First-principles data

Task: estimate the B2GP-PLYP-D3(BJ)//ωB97X-D3(BJ) result for dissociative ionization of gaseous W(CO)3(PH3) to W(CO)2(PH3)⁺ + CO + 2e⁻ by electron impact (remark: not checked against measurements; a ground state's spin is unsure).
Answer: thermochemical reaction threshold ΔE(0 K) 9.69 eV

Q: What does r²SCAN+rVV10 give for wurtzite GaN doped with 16.7% B on the cation sites (stress-free, Ga40B8N48 SQS supercell, one configuration) (remark: not checked against measurements)?
A: The static dielectric constant perpendicular to c at fixed strain is 9.95 and the static dielectric constant parallel to c at constant strain, ε_∥^S is 11.84.

Q: What does r²SCAN-D4//ωB97X-D3(BJ) give for the gas-phase ion-pair formation e⁻ + FeCp(SiH3)(CO) → FeCp(CO)⁺ + SiH3⁻ + e⁻ (remark: not checked against measurements; a ground state's spin is unsure)?
A: The thermochemical reaction threshold ΔE(0 K) is 8.25 eV.

Task: estimate the optB88-vdW//rev-vdW-DF2 result for the SiClI2 adsorbate on (021)-oriented C49 TiSi2 terminated by its Si plane (lattice constants a < c < b) (remark: the same calculation in rev-vdW-DF2 missed its lab check; the surface itself rearranges; an adsorbate has partly split).
Answer: formation energy relative to HCl(g), SiH4(g), HI(g) and H2(g) -3.45 eV

Q: What does DFT-r2SCAN give for polar orthorhombic (Pca21) ZrO2 with uncompensated vacancies on 1.56% of the O sites ((001) film at 0% biaxial strain, Zr32O63 cell) (remark: not checked against measurements)?
A: The mean static relative permittivity at constant strain is 25.8, the κ along the surface normal of the film (static, fixed strain) is 27.6, the average ion-clamped dielectric constant ε_∞ is 5.25, the static relative permittivity ε_r along the long axis a at constant strain is 22.0, the strain-clamped static dielectric constant ε_bb is 27.8 and the κ along the polar axis c (static, fixed strain) is 27.6.

Task: estimate the DFT-r2SCAN result for an O atom (bonded to 1 In, 1 Ga and 1 Zn; 3.09 Å from the defect) at interstitial H (charge +1; as a hydroxyl; nearest metals Ga at 2.3 Å, Zn at 2.6 Å, Zn at 2.9 Å, Zn at 3.6 Å and Zn at 3.6 Å) in a-InGaZnO4 at a low density of 5.53 g/cm³ (remark: such values missed their lab check; a learned potential made the glass; includes a lasting rearrangement of the glass).
Answer: NQCC C_Q for ¹⁷O 4.62 MHz and EFG asymmetry parameter η 0.82

Q: What does HSE06+rVV10 on r²SCAN+rVV10 geometries give for GaS monolayer, free-standing, with one top-side S point vacancy and one Pt atom (where the adatom comes to rest from above, 2D periodic sheet model with 63 atoms)?
A: The highest occupied level relative to vacuum on the atom side is -6.71 eV and the E_LUMO − E_vac (atom side) is -3.57 eV.

Task: estimate the LAK on r²SCAN geometries result for an O atom (bonded to 3 Ga; 2.77 Å from the defect) (the lower in coupling of 2 such) at an O vacancy holding one H (charge +1; as H on metal; the missing O was bonded to 4 Ga; nearest metals Ga at 1.8 Å, Ga at 2.1 Å, Ga at 2.2 Å, Ga at 2.3 Å and Ga at 3.4 Å) in amorphous form of Ga2O3 (remark: such values missed their lab check; a learned potential made the glass; the sign means little, as η is near 1).
Answer: NQCC C_Q for ¹⁷O -4.02 MHz

Task: estimate the CCSD(T)//ωB97X-D3(BJ) result for ZnH(OH)(g) dissociating to ZnH(g) and OH(g) (remark: not checked against measurements).
Answer: 0 K bond dissociation energy 4.49 eV

Task: estimate the BEEF-vdW on rescaled rev-vdW-DF2 geometries result for outward F diffusion at Mo3Si(110) (Si-terminated) (1.5 F nm⁻², initial state: lowest-energy site 2.15–4.3 Å deep, final state: lowest-energy site ≤ 2.15 Å deep) (remark: not checked against measurements).
Answer: overall activation barrier E_a (not ZPE-corrected) 0.47 eV

Q: What does ωB97M-V without VV10//ωB97X-D3(BJ) give for gaseous WF5(OSiMe3) (name: pentafluoro(trimethylsiloxo)tungsten) (remark: not checked against measurements)?
A: The mean static electronic polarisability is 16.8 Å3.

Q: What does HISS give for interstitial iron in 4H-carborundum (total magnetic moment 3 μB for q = +1 and 2 μB for q = 0, metastable configuration at q = +1) (remark: from an extrapolated curve; such barriers missed their lab check, and real ones can be far lower)?
A: The classical electron trapping barrier from configuration-coordinate potential energy curves, defect charge +1 before capture is 0.94 eV and the classical hole capture barrier at charge 0 from the configuration coordinate diagram is 1.71 eV.